According to r2SCAN, an H atom (of a hydroxyl; nearest O at 0.970 and 2.29 Å; its O has Zn at 1.99 Å (which has 4 O), Ga at 2.07 Å (5 O), In at 2.22 Å (3 O)) at interstitial H (charge -1; as a hydroxyl; nearest metals Zn at 2.5 Å, Ga at 2.6 Å, In at 2.7 Å, Zn at 2.8 Å and Ga at 3.0 Å) in InGaZnO₄ (amorphous, low density, 5.53 g/cm³) (remark: such values missed their lab check, which had only other elements; a learned potential made the glass; the structure isn't a minimum in HSE06; metals trap two of the electrons, and in HSE06 such forms are almost never as stable as charge +1; includes a lasting rearrangement of the glass) has an electric quadrupole coupling constant C_Q of the ²H nucleus of 0.284 MHz and a η_Q of 0.01.